Simulation summary

YGe$_3$ (Cmcm) / HISS / density of states within about 0.2 eV of the Fermi level 0.239 states/eV per atom
Ti$_2$Ru$_3$Al (P4/mmm), biaxially strained by +3.6% in the (001) plane, cell otherwise fixed / AM05 (remark: doubtful) / density of states within about 0.2 eV of the Fermi level 0.510 states/eV per atom
NiPtH6 (R-3) / rSCAN / density of states within about 0.2 eV of the Fermi level 0.151 states/eV per atom
Pt4Zn3Al (I4/mmm) / DFT-LDA / density of states within about 0.2 eV of the Fermi level 0.209 states/eV per atom
V$_6$Mo (R-3), ε$_{biax}$ = +3% in the (0001) plane / r2SCAN meta-GGA / density of states within about 0.2 eV of the Fermi level 1.405 states/eV per atom / energy relative to the unstrained cell 11.08 meV/atom / mean in-plane stress, positive in tension 3.916 GPa
HfAu$_4$ (I4/m), uniaxial [001] strain of +0.5% / r²SCAN+SOC / density of states within about 0.2 eV of the Fermi level 0.262 states/eV per atom / energy relative to the unstrained cell 0.062 meV/atom / uniaxial stress, positive in tension 0.238 GPa
Cu$_2$PtNi (Pmmm), with the lattice vectors of Ru$_2$PtNi / DFT (PBEsol) (remark: doubtful: the average over energy may be far from the value at the Fermi level itself, and can even change the other way) / density of states within about 0.2 eV of the Fermi level 1.394 states/eV per atom
NiPt$_2$Zn (P4/mmm), with the lattice vectors of NiCu$_2$Zn / LAK / density of states within about 0.2 eV of the Fermi level 0.523 states/eV per atom / spin polarisation near the Fermi level -26.50 % / largest spin moment on one atom 0.688 μB
Ga$_3$B$_2$P$_3$Sb$_2$ (R3m), ε$_{biax}$ = -0.5% in the (0001) plane / HSE06 hybrid DFT / density of states within about 0.2 eV of the Fermi level 0.091 states/eV per atom / energy relative to the unstrained cell 0.633 meV/atom / mean in-plane stress, positive in tension -1.002 GPa
Y$_4$RuZn$_3$ (P4/mmm) / r²SCAN-L / density of states within about 0.2 eV of the Fermi level 0.804 states/eV per atom
TiMoN2 (Pmmn) / r²SCAN+rVV10 / density of states within about 0.2 eV of the Fermi level 0.182 states/eV per atom
PdSe$_2$F (C222$_1$), uniaxial [100] strain of +1% / DFT (PBEsol) / density of states within about 0.2 eV of the Fermi level 0.548 states/eV per atom / energy relative to the unstrained cell 0.202 meV/atom / uniaxial stress, positive in tension 0.370 GPa
CoAgSn$_2$ (P-3m1) / r2SCAN meta-GGA / density of states within about 0.2 eV of the Fermi level 0.611 states/eV per atom / mean Fermi velocity 5.654 10⁵ m/s / Drude plasma energy (mean over directions) 5.636 eV / Drude plasma energy (in the basal plane) 6.593 eV / Drude plasma energy (along c) 2.888 eV / resistivity times mean free path, ρλ (mean over directions) 10.44 10⁻¹⁶ Ω m²
Heusler Co$_2$MnSb / HSE06 hybrid DFT / density of states within about 0.2 eV of the Fermi level 0.202 states/eV per atom / spin polarisation near the Fermi level 44.24 % / largest spin moment on one atom 3.870 μB
Sc3Cu2Zn (P4/mmm) / r²SCAN+SOC / density of states within about 0.2 eV of the Fermi level 0.628 states/eV per atom
Rh$_3$NiGa$_2$ (P-3m1) / MN15-L / density of states within about 0.2 eV of the Fermi level 0.636 states/eV per atom / spin polarisation near the Fermi level -71.25 % / largest spin moment on one atom 1.013 μB